Calculated properties

At the HSE06+D3(BJ) level, the Se(i)⁰ defect in W3MoS2Se6 [Cm] (24-atom cell) (remark: doubtful: the cells may differ in a second way, such as a distortion that only some of them made, so their differences needn't come from the stated change) shows a calculated largest gap near EF of 0.906 eV and a calculated occupied-unoccupied gap of 0.906 eV.